Computed values

* wurtzite InSb [P63mc]: SevenNet-l3i5 (machine-learned potential) wavenumber of the lowest-lying optical phonon at the Brillouin zone centre (negative if imaginary) 25.51 cm^-1
* CoAg2Cu5 [P3m1]: PET-OMat-S (machine-learned potential) wavenumber of the lowest-lying optical phonon at the Brillouin zone centre (negative if imaginary) 35.92 cm^-1